orthorhombic ordered InSe0.5S0.5 (Pmn21), periodic 2/2 multilayer by r2SCAN meta-GGA => atomic volume 26.3 Å3/atom
Ti3Nb3Si2 (P21/m), 2 + 2 superlattice by PET-MAD-S 1.6 (machine-learned potential) => atomic volume 16.2 Å3/atom
monoclinic Al1 In1 Sn3 Sr2 (C2/m), periodic 2/2 multilayer by SevenNet-l3i5 (machine-learned potential) => ΔEf -0.38 eV per atom
tetragonal Al6 Bi1 Sb1 Te4 (P4/mmm), periodic 1/1 multilayer by r2SCAN meta-GGA => density of states within about 0.4 eV of the Fermi energy 0.324 states/eV per atom